Calculated properties

AlAs (F-43m) with Zn on 6.25% of the Al sites (1.4×10²¹ cm⁻³), periodic array of neutral dopants, at the undoped r2SCAN lattice, no spin-orbit coupling by LAK on r2SCAN geometries (remark: not checked against measurements) => rigid-band EV − EF of the undoped host at the same hole density 0.231 eV, DOS(EF) of the pristine host under equivalent rigid-band hole doping 8.9e+21 per eV per cm³
amorphous InGaZnO4 with 6.9 OH per nm², band of the O-H stretch of OH bonded to Ga and In (one mode per cell) at the reacting site after the step O-H* + O-SiH2(NEt2)* → (O)2SiH2* + HNEt2 (earlier: SiH2(NEt2)2 binds at O-H and loses NEt2 as HNEt2), 1.2 nm² cell by DFT (PBEsol) (remark: such values missed their lab check in r2SCAN+rVV10; one small patch, and a learned potential made the glass; the product may have lower forms) => harmonic wavenumber 3666 cm-1
amorphous In-Ga oxide (In:Ga = 3:1), In atom (bonded to 5 O; 2.88 Å from the defect) at interstitial H (charge +1; as a hydroxyl; nearest metals In at 2.5 Å, In at 2.7 Å, In at 2.9 Å, In at 3.0 Å and In at 3.1 Å) by HSE06 on r2SCAN geometries (remark: such values missed their lab check, which had only other elements; a learned potential made the glass) => ¹¹⁵In quadrupolar coupling constant C_Q 153 MHz
NiO(100) at zero adsorbate coverage, etch step SF6(g) → 2 F (each on 1 Ni) + SF4 (on 1 Ni), where the SF4 is held only through its F, with no bond from its S to the surface (SF6 breaking its S-F bond), lateral cell area of 1.38 nm² by r2SCAN+rVV10 (remark: no Hubbard U) => zero-point correction to the adsorption energy before reaction 0.01 eV, zero-point energy correction to the reaction energy, from separated reactants to product -0.15 eV
amorphous mixed oxide of indium, gallium and zinc in the atomic proportions 2:1:1, In atom (neighbours O at 2.15, 2.15, 2.16, 2.27 and 2.32 Å; nearest metal Ga at 3.07 Å; 2.19 Å from the defect) with the most spin in its sphere at an O vacancy with one H 2.0 Å away (charge 0; as H on metal; the missing O was bonded to 2 In and 2 Zn; the metals nearest to the vacant site are In at 2.1 Å, In at 2.2 Å, Zn at 2.2 Å, Zn at 2.4 Å and Zn at 3.4 Å) by r2SCAN meta-GGA (remark: a learned potential made the glass; it may ionize in a larger cell; this form is never the stable one in HSE06) => site-projected s spin magnetisation (PAW sphere) 0.071 electrons, α minus β p-electron population in the atom's PAW sphere 0.035 electrons, d-orbital spin population in the atom's PAW sphere 0.008 electrons
MgO(100) (clean surface), N atom (in a molecule with no bond to the surface; bonded to H and 2 Si) of intact adsorbed SiMe3(NHSiMe3), 0.71 nm⁻² coverage by PBEsol ΔSCF on r2SCAN+rVV10 geometries (remark: its lab check passed, but had no case like this) => EB(N 1s) (adsorbate-free surface E_vac = 0, calibrated to one experimental line) 402.73 eV
a-GaZnO (Ga:Zn = 1:1), O atom (bonded to 1 Ga and 3 Zn at 1.91 to 2.17 Å), quenched structure 8, no defects by HSE06 on r2SCAN geometries (remark: such values missed their lab check; a learned potential made the glass) => oxygen-17 quadrupolar coupling C_Q -2.93 MHz
GaP, pair made of a Si substitutional on Ga and the H interstitial, charge +1, spin 1/2, about C3v symmetry, nucleus: H with 1 P at 1.62 Å and 1 Si at 1.63 Å, part of the defect, 1.62 Å from the atom with the most spin by HSE06 hybrid DFT (remark: this charge is never the stable one) => ¹H A-tensor principal component of least magnitude -18.0 MHz, middle principal ¹H HFC value by magnitude -100 MHz, ¹H HFC Azz (principal value of largest magnitude) -100 MHz
initially clean Nb(110) after adsorption of 6.5 Br atoms per nm², reaction 1/2 Br2(g) → Br(surface), lateral cell area of 0.92 nm² by rev-vdW-DF2//r2SCAN+rVV10 (remark: r2SCAN+rVV10 missed its lab check) => mean differential reaction energy over the range from zero to this coverage -3.06 eV, interval-averaged reaction energy (coverage from 4.3/nm² to the current coverage) -2.86 eV
3C-SiC [F-43m], B on C's site next to a vacancy of C, 3C polytype, charge 0, spin 1/2, about Cs symmetry, nucleus: Si with 2 C at 1.86 to 1.87 Å and 1 B at 1.92 Å, 3.0 Å from the atom with the most spin by DD-PBE0 on HSE06 geometries => Voronoi spin population of the atom 0.131 electrons
β-Si3N4(0001) with NH2 at 6.0 × 10¹⁴ cm⁻² and NH at 6.0 × 10¹⁴ cm⁻², reaction N-H* + SiH2(NMe2)2 → N-SiH2(NMe2)* + HNMe2 (first ligand exchange), periodic cell with a 1.50 nm² cross section by transition-state theory on HSE06-D3(BJ)//r2SCAN+rVV10 with a CCSD(T) cluster correction (remark: r2SCAN+rVV10 missed its lab check on barriers; a higher saddle may lie on the way) => log10(kf/s⁻¹) at 100 °C starting from the adsorbed pre-reaction complex -4.8, log10(kf/s⁻¹) at 200 °C starting from the adsorbed pre-reaction complex -1.4, log10(kf/s⁻¹) at 300 °C starting from the adsorbed pre-reaction complex 0.8, log10(kf/s⁻¹) at 400 °C starting from the adsorbed pre-reaction complex 2.3
InP, pair made of a S substitutional on P and an In vacancy, charge 0, spin 1, about Cs symmetry, nucleus: In with 4 P at 2.55 to 2.57 Å, 2.55 Å from the atom with the most spin, mean of 2 alike by HSE06 hybrid DFT (remark: the ground state is unsure; the isotropic part lacks core polarization) => smallest-magnitude principal value of the ¹¹⁵In hyperfine tensor -46.9 MHz, principal ¹¹⁵In hyperfine coupling constant of intermediate magnitude -50.7 MHz, A(¹¹⁵In) principal value (largest in magnitude) -53.4 MHz
bare AlN(10-10), surface Al atom (bonded to 3 N, and to F of the adsorbate; 0.2 Å below the adsorbate-free surface's top heavy atom; one of 2 alike) beside intact adsorbed hexafluoroacetylacetone (enol), coverage 1.08 per nm² by r2SCAN+rVV10 (remark: at best metastable, as a reacted form is lower) => shortest Al–N bond length 1.75 Å, largest bonded Al–N distance 1.86 Å, Al–F bond length to the adsorbate 1.97 Å
substitutional Pb at the Σ7 (321)[-111] symmetric tilt grain boundary in fcc Al, lead at an areal density of one atom per 0.30 nm² of interface, tensile loading normal to the interface at 0 K, no transverse strain allowed, 52-site bicrystal with a minimum width of 4.9 Å and interfaces 14 Å apart by RPBE (remark: not checked against measurements; the boundary with Pb rearranged before its highest stress) => change in ideal tensile strength relative to the clean grain boundary -30.7 %
Ge(110), with one H on each top Ge atom, etch step (*Ge)Ge(OH)3 + H2O(g) → *GeH + Ge(OH)4(g) (H2O breaking the last Ge-Ge back bond; once the site has reacted with 2 H2O), 1.36 nm² cell by HSE06-D3(BJ)//r2SCAN+rVV10 (remark: its k-points omit Γ, so the gap may be too wide; may include the relief of strain in an etched pit; other bonds change too) => calculated thin-slab E_gap incl. surface states after reaction and desorption of any volatile product 2.52 eV, vacuum-aligned highest occupied level of the product slab, free of gaseous products -5.18 eV, lowest unoccupied energy level of the slab relative to vacuum after the reaction step and removal of any gaseous product -2.66 eV
bare (110)-oriented NiAl surface, ordered monolayer of the alcohol C12H26O (R-OH → RO* + ½ H2, R = dodecyl), areal density 4.33 nm⁻², 1-molecule supercell by BEEF-vdW on rev-vdW-DF2 geometries (remark: not checked against measurements) => ΔE_rxn per molecule (vs uncoated surface + gas, negative if favourable) -1.52 eV, substrate work function before coating 4.90 eV
otherwise clean InSb(110), reaction H* + H* → H2(g) (recombinative desorption) at two bonded surface atoms (In-H and Sb-H), 1.80 nm² cell by transition-state theory on HSE06-D3(BJ)//r2SCAN+rVV10 (remark: r2SCAN+rVV10 missed its lab check on barriers) => base-10 logarithm of the barrier-crossing rate constant in s⁻¹ at 300 °C 2.8, base-10 logarithm of the barrier-crossing rate constant in s⁻¹ at 400 °C 4.3, base-10 logarithm of the barrier-crossing rate constant in s⁻¹ at 500 °C 5.5
hydrogen-passivated Si(100)-2×1 surface with one hydrogen atom on each dimer atom, etch step (*Si)2(*SiH)SiF + HF(g) + H2O(g) → (*Si)(*SiH)SiF2 + *SiH + H2O(g) (HF breaking the Si-Si back bond, with H2O as the proton's relay; doped with As; As in place of a subsurface Si, two bonds from the site), periodic slab with a lateral area of 1.18 nm² by HSE06-D3(BJ)//r2SCAN+rVV10 (remark: a state is metallic, and so sensitive to the k-mesh; its electronic state is in doubt; its k-points omit Γ, so the gap may be too wide) => calculated pre-reaction bandgap of the thin slab with surface states 0.00 eV
AlN (wurtzite), Li content 4.17% and Si content 8.33% of cation sites, fully relaxed, one Al42Si4Li2N48 SQS, lowest unconstrained polarization switching pathway found for 48 f.u. by HSE06 on r2SCAN+rVV10 geometries => calculated energy band gap (at the transition state) 4.50 eV
monoclinic O2Zr, pair made of a C substitutional on O and a Ti substitutional on Zr, charge +2, on the O site with 3 Zr at 2.05 to 2.16 Å, atom: O with 1 C at 1.49 Å, 2 Zr at 2.21 to 2.22 Å and 1 Ti at 2.34 Å, 1.5 Å from the defect by r2SCAN meta-GGA => O Bader charge q (ground state) -1.22 e, shift in the QTAIM atomic charge of O from its value in the defect-free crystal 0.08 e
rock salt ZnO with Se on 2.08% of the anion sites, unstrained Zn48O47Se supercell by r2SCAN+rVV10 (remark: this method missed its lab check) => total energy relative to the wurtzite structure 184.5 meV per formula unit
monoclinic ordered Sc0.125Al0.875N [Cm], As interstitial, chemically ordered alloy by HSE06 hybrid DFT (remark: a lower state may be missing; not converged with the cell's size; this method missed its lab check on levels) => free-to-bound emission linewidth at 300 K (hole capture in charge state -1) 0.54 eV
amorphous In-Ga-Zn oxide (In:Ga:Zn = 3:1:1), Ga atom (with a share of the trapped electrons; neighbours O at 1.91, 1.91 and 2.01 Å; nearest metal In at 2.86 Å; 1.44 Å from the defect) at an O vacancy with one H 2.9 Å away (charge -1; as H on metal; the missing O was bonded to 2 In, 1 Ga and 1 Zn; the metals nearest to the vacant site are Ga at 1.4 Å, In at 2.0 Å, In at 2.2 Å, Zn at 2.4 Å and Ga at 3.2 Å) by LAK ΔSCF on r2SCAN geometries (remark: not checked against measurements; a learned potential made the glass; the structure isn't a minimum in HSE06; it may ionize in a larger cell; metals trap two of the electrons, and in HSE06 such forms are almost never as stable as charge +1; without the cell's charged background, about 0.2 eV higher per unit of positive charge) => core-electron binding energy shift ΔCEBE of Ga 2p from the Ga mean in the defect-free film -0.54 eV
CdTe, pair made of an I substitutional on Te and a Cd vacancy, charge state -1 by r2SCAN meta-GGA (remark: such values missed their lab check, which had only other elements) => initial-state EB(defective) − EB(pristine) for Te 3d, averaged over 3 atoms 3.3 Å from the defect center -0.74 eV, initial-state EB(defective) − EB(pristine) for Cd 3d, averaged over 3 atoms 3.7 Å from the defect center -0.04 eV, initial-state EB(defective) − EB(pristine) for Cd 3d, averaged over 6 atoms 4.8 Å from the defect center -0.38 eV, initial-state EB(defective) − EB(pristine) for Cd 3d, averaged over 3 atoms 5.7 Å from the defect center -0.42 eV